Calculated properties

MgCl2(10-14), ligand transfer Cl* + BBr3 → Br* + BClBr2, which hands Br to a top Mg atom (originally bonded to 5 Cl), 1.56 nm² cell; HSE06-D3(BJ)//r²SCAN+rVV10 (remark: r2SCAN+rVV10 missed its lab check on barriers; a lower path may exist; the saddle may be that of another motion); activation barrier relative to the adsorbed state 1.37 eV; energy of the TS referenced to the separated reactants 0.53 eV; backward barrier from an intermediate 1.24 eV; max_(i<j) (E_j − E_i) along the reaction path, including desorption 1.37 eV
aminated monoclinic HfO2(001) (bridging NH2: 3.8 nm⁻², bridging OH: 3.8 nm⁻²), F atom (bonded to 2 Hf of the surface) of reacted WF6 (split into F5H2NW (with NH2 from the slab, on Hf and O) and F (on Hf)), θ = 0.95 nm⁻²; r²SCAN+rVV10 (remark: the surface is metastable, as it has a lower form; other products may be lower); smallest r(F–Hf) to a substrate atom 2.08 Å; longest adsorbate–surface F–Hf bond 2.13 Å; height above the topmost non-hydrogen atom of the adsorbate-free surface -0.3 Å
gaseous RhH(OAc)2, name: bis(acetato)hydridorhodium; G0W0@ωB97X-D3(BJ)//ωB97X-D3(BJ) (remark: not checked against measurements); ionisation energy of occupied level 7, counted from the highest, degenerate levels grouped 12.7 eV; ionisation energy of occupied level 8, counted from the highest, degenerate levels grouped 13.0 eV; ionisation energy of occupied level 9, counted from the highest, degenerate levels grouped 14.3 eV; ionisation energy of occupied level 10, counted from the highest, degenerate levels grouped 14.7 eV; ionisation energy of occupied level 11, counted from the highest, degenerate levels grouped 16.2 eV; ionisation energy of occupied level 12, counted from the highest, degenerate levels grouped 16.4 eV
shorted FeCAP made of (001)-oriented Pca21 Hf0.5Zr0.5O2 and (100)-oriented, oxygen-terminated RuO2 electrodes, 8 cation planes thick, ordered alloy, rutile RuO2 strained to fit the film, abrupt single-domain model, polarization counted from cubic fluorite, with 1/2 O removed and 1/2 N added for each outermost cation at its top interface, polarized toward the top interface; r²SCAN+rVV10 (remark: the same calculation in HSE06 missed its lab check; an electrode reconstructed; the film became distorted at an interface); φ_Bn at the interface where P points from the electrode into the film 3.81 eV; electron barrier height for polarization directed toward the interface 1.93 eV; hole Schottky barrier height with polarization pointing away from the interface 0.79 eV; hole SBH at the interface on the head side of the polarization vector 2.67 eV
amorphous oxide with a metal composition of In:Ga:Zn = 3:2:1, Zn atom (bonded to 4 O; 3.57 Å from the defect) at interstitial H (charge -1; as H on metal; nearest metals In at 1.8 Å, In at 2.2 Å, Ga at 3.0 Å, Zn at 3.6 Å and In at 3.7 Å); r²SCAN (remark: not checked against measurements; a learned potential made the glass; usually not the lowest form at this charge; includes a lasting rearrangement of the glass; without the cell's charged background, about 0.2 eV higher per unit of positive charge; with the core hole its sign may differ); initial-state Zn 1s binding energy relative to the average for zinc in the defect-free film -0.15 eV; initial-state contribution to the Zn 1s binding energy shift, referenced to the same atom with no defect present 0.24 eV
elementary step CHCNH* → CHCN* + H* on the Al/Cu-terminated η2-CuAl(001) surface, with cell axes ordered b < c < a; r²SCAN+rVV10//rev-vdW-DF2 (remark: the same calculation in rev-vdW-DF2 missed its lab check); activation energy (E_a) relative to the adsorbed reactant state 0.92 eV
CH3CH2OH* → CH3CHOH* + H* on Ru(0001) at a DMPD precoverage of 1.3 nm⁻², 1.59 nm² cell, dmpd: 2,4-dimethylpentadienyl; harmonic transition-state theory on rev-vdW-DF2 (remark: this method missed its lab check on clean surfaces' barriers; any barrier to entering the layer is left out); base-10 logarithm of the reaction probability per incident gas molecule at 300 °C, if not blocked by the layer -3.1
cubic C (Fd-3m), substitutional Be next to substitutional O, charge +1, spin 1/2, about Cs symmetry, nucleus: C with 4 C at 1.50 to 1.55 Å, 1.5 Å from the atom with the most spin; r²SCAN on HSE06 geometries; spin-up minus spin-down electron count in the atom's Voronoi cell 0.005 electrons
the reaction Rh(acac)3* → Rh(acac)2* + acac* on Rh(111) precovered with 23.5 B per nm², 1.57 nm² cell, acac: acetylacetonate; harmonic transition-state theory on r²SCAN+rVV10//rev-vdW-DF2 (remark: the same calculation in rev-vdW-DF2 missed its lab check on clean surfaces' barriers; the layer has a lower arrangement that the search missed; the surface itself rearranges; the energy of spin polarization is rev-vdW-DF2's; the search may have missed a lower arrangement of the layer; DFT didn't follow the whole path; the slab's lower magnetic state isn't used; may be too fast, as any rise to the separated fragments isn't counted); log10 of the reaction probability per gas-surface collision at 300 °C -2.7
bare Ag(111) surface, ordered monolayer of the thiol C12H23F3S (R-SH → RS* + ½ H2, R = 12,12,12-trifluorododecyl), Γ = 4.63 molecules nm⁻², 1/cell; optB88-vdW on rev-vdW-DF2 geometries (remark: not checked against measurements; without the metal adatoms that real thiolates bind); reaction energy per molecule relative to the uncoated surface and gas-phase molecules (negative = favorable) -2.15 eV
N/Mo(110) at a coverage of 1.2 atoms/nm², recoil ejection of Mo from the surface, outward kick perpendicular to the surface on the Mo atom (10 Mo-Mo plus 1 Mo-N surface bonds, 1.10 Å below the top atom), 0.84 nm² supercell at 0 K, one trajectory after 9.643 eV recoil; r²SCAN molecular dynamics; ΔPE at 109.72 fs 6.98 eV; ΔPE at 137.79 fs 7.72 eV; ΔPE at 177.09 fs 7.94 eV; ΔPE at 233.23 fs 7.99 eV
hexagonal ZrB2 (P6/mmm), Cl in an interstitial position, in 1 bar HCl + 1 bar H2, provided no compound precipitates; r²SCAN (remark: not checked against measurements); log10 of the chlorine solubility (atoms per host atom) at 100 °C -167.9; log10 of the chlorine solubility (atoms per host atom) at 400 °C -95.5; log10 of the chlorine solubility (atoms per host atom) at 800 °C -61.9